First-principles data

orthorhombic Pt5NiGe3 in Amm2, at 12 GPa
functional: MS-PBEl
calculated band gap E_g: 0.00 eV

rhombohedral Hf2V3Os in R-3m
functional: DFT-LDA
calculated band gap E_g: 0.00 eV

BaSiO3 in P212121
functional: r²SCAN
calculated band gap E_g: 5.36 eV

trigonal MgCd2HgSe4 in P3m1
functional: HSE
calculated band gap E_g: 1.25 eV

orthorhombic TaAu5 in Cmmm
functional: r²SCAN+D3(BJ)-ATM
calculated band gap E_g: 0.00 eV

Cd2Hg2STe3 in P3m1, -0.5% biaxial strain in the (0001) plane
functional: PBE0-1/3+SOC
calculated band gap E_g: 1.03 eV

Cd5Hg3S8 in P3m1, P3m1 order with 12% unlike pairs
functional: TPSSh
calculated band gap E_g: 0.95 eV

rhombohedral Al2NP in R3m
functional: AK13
calculated band gap E_g: 0.70 eV